Computed values

According to DD-r2SCAN, Ru replacing Cd in sphalerite-type cadmium telluride (net spin 0 μB at charge +2 and 1 μB at charge +1) has a mass-weighted structural difference ΔQ = (Σ mi ΔR_i²)^½ between charge states +2 and +1 of 5.31 amu^½ Å and a largest single-atom relaxation between charge states +2 and +1 of 0.19 angstrom.

According to r2SCAN+rVV10, α-quartz SiO2(10-10) with 7.6 vicinal silanols per nm², after adsorbing 4.6 HF per nm² (1.31 nm² cell) (remark: from a provisional projection) has an ICOHP(F-Si), mean for added F bonded to 1 Si of -9.00 eV and a mean F-Si bond order (ICOBI) for added F bonded to 1 Si of 0.66.

At the rev-vdW-DF2 level, the reaction Rh(Me-amd)(CO)2* → Rh(CH3NC(CH3)NCH2)(CO)2* + H* on Rh(111) precovered with 11.4 Al per nm² (1.57 nm² cell, Me-amd: N,N'-dimethylacetamidinate) (remark: this method missed its lab check on clean surfaces' barriers; the layer has a lower arrangement that the search missed; the surface itself rearranges; the search may have missed a lower arrangement of the layer; it binds differently on the clean surface) shows a TS energy shift, covered minus clean surface, gas-referenced of 0.09 eV.

At the binary-encounter-Bethe (BEB) theory on G0W0 levels//ωB97X-D3(BJ) level, gaseous ReO(NMe2) (name: (dimethylamido)oxorhenium) (remark: not checked against measurements) shows a peak electron-impact TICS of 16.1 Å² and an electron energy at the ionization cross section maximum of 74 eV.

According to PBEsol, the band of the symmetric Ru-C stretch of CH3 bonded to three Ru (one mode per cell) at the reacting site after the step SiMe3* → SiMe2* + Me* (earlier: SiMe3(NMe2) dissociates at its bond to NMe2) on bare Ru(0001) (1.0 nm² cell) (remark: not checked against measurements; the product may have lower forms) has an integrated IR absorption intensity per cell, polarised along the surface normal of 0.0 km/mol.

According to BEEF-vdW on rev-vdW-DF2 geometries, an ordered monolayer of the silanetriol C12H12O3Si (O-H* + R-Si(OH)3 → O-Si(OH)2R* + H2O, R = biphenyl-4-yl) on OH-saturated 4H-SiC(0001), each outermost Si carrying one OH (3.49 molecules per nm², 2 per cell) (remark: not checked against measurements; on the hexagonally stacked one of this polytype's two terraces; the silanes aren't cross-linked) has a ΔE_rxn per molecule (vs uncoated surface + gas, negative if favourable) of -0.29 eV.

At the rev-vdW-DF2 level, the band of the O-H stretch of OH bonded to Ga and In (one mode per cell) at the reacting site before the step O-H* + WF6 → O-WF5* + HF on a-InGaZnO4 with 6.9 surface OH sites per nm² (1.2 nm² cell) (remark: one small patch, and a learned potential made the glass) shows an average bond length for the stretching mode of 0.975 angstrom.

According to RPBE//rev-vdW-DF2, C2H5 adsorbed on Mo(110) precovered with 1.1 PhMe per nm² (1.75 nm² cell) (remark: the same calculation in rev-vdW-DF2 missed its lab check on clean surfaces; the clean surface's cell may differ in width) has a change in adsorbate binding energy from the clean surface (positive = weakened, negative = strengthened) of 0.14 eV.

According to r2SCAN, Re replacing Zr in monoclinic zirconium dioxide (P21/c, monoclinic) (charge +3, atom: O with 1 Re at 1.83 Å and 2 Zr at 2.29 to 2.34 Å, 1.8 Å from the defect) has a QTAIM atomic charge of O in the ground state of -1.02 e and a defect-induced change in the Bader charge on oxygen of 0.28 e.

According to rev-vdW-DF2, the surface reaction CH3CH(CH3)OH(ads) → CH3CH(CH3)O(ads) + H(ads) on Ir(111) precovered with 1.9 ethylcyclopentadienyl groups per nm² (1.61 nm² cell) (remark: this method missed its lab check on clean surfaces' barriers; any barrier to entering the layer is left out) has an Ea,app (from the gas-phase reactant) of -0.18 eV.

At the r2SCAN level, an ordered alloy formed by replacing 1 out of every 16 Cu atoms with Ni in Cu (copper) (Fm-3m, cubic) (neutral Cu15Ni cell of symmetry Im-3m, in tension along [110], other stresses relaxed) shows a length of the most stretched Cu–Cu bond at 8.8% tensile strain of 2.757 angstrom and a length of the most stretched Cu–Cu bond at 10% tensile strain of 2.788 angstrom.

At the ωB97M-V//ωB97X-D3(BJ) level, the product complex of the gas-phase reaction Hf(CH3O)(MeCp)2(CH3) + Si(NH2)4 → Hf(CH3O)(MeCp)(CH3)(NH2) + Si(NH2)3(cyclo[C(CH3)CHCHCHCH]) (singlet; second reactant: a molecular model of an amino group; surface modeled: silicon nitride) (remark: not checked against measurements) shows a H_rel (298 K, separated reactants as zero) of 55.1 kJ/mol.